At the DFT (LDA) level, ScHfRhZn in P4mm, no. 99 shows a formation enthalpy of -0.63 eV/atom.

At the PET-OMAD-S (machine-learned potential) level, ordered Sc6IrTe0.5Se1.5 in P-6, no. 174 shows a formation enthalpy of -0.96 eV/atom.